{"formula": "a free-standing (111) film of 5 cation layers cut from polar orthorhombic (Pca21) HfO2", "case": "polar axis c, 1×2 cell, with 1 × (OH⁻ added on the positive face and H⁺ added on the negative face) per 90 Å² cell", "xc": "r2SCAN+rVV10", "remark": "not checked against measurements", "mean bond length of O bound to 2 cations (at the polarization's negative face) [Å]": 1.99, "mean Bader charge of O bound to 2 cations (at the polarization's negative face) [e]": -1.26, "mean bond length of O bound to 3 cations (at the polarization's negative face) [Å]": 2.13, "mean Bader charge of O bound to 3 cations (at the polarization's negative face) [e]": -1.33, "mean bond length of O bound to 4 cations (at the polarization's negative face) [Å]": 2.18, "mean Bader charge of O bound to 4 cations (at the polarization's negative face) [e]": -1.33}
{"formula": "a free-standing (111) film of 4 cation layers cut from polar orthorhombic (Pca21) ZrO2", "case": "polar axis c, bare", "xc": "r2SCAN+rVV10", "remark": "not checked against measurements", "mean bond length of O bound to 2 cations (at the polarization's positive face) [Å]": 2.01, "mean Bader charge of O bound to 2 cations (at the polarization's positive face) [e]": -1.27, "mean bond length of O bound to 3 cations (at the polarization's positive face) [Å]": 2.18, "mean Bader charge of O bound to 3 cations (at the polarization's positive face) [e]": -1.34, "mean bond length of O bound to 4 cations (at the polarization's positive face) [Å]": 2.23, "mean Bader charge of O bound to 4 cations (at the polarization's positive face) [e]": -1.37}